formula; symmetry; system; functional; lattice constant a [Å]; lattice constant b [Å]; lattice constant c [Å]; density [g/cm³]; mean distance to the nearest neighbour [Å]; shortest distance from Ru to its first shell of neighbours [Å]
IrRu5; Cmmm; -1% (001) biaxial strain; r²SCAN; 3.763; 11.28; 3.832; 14.24; 2.652; 2.643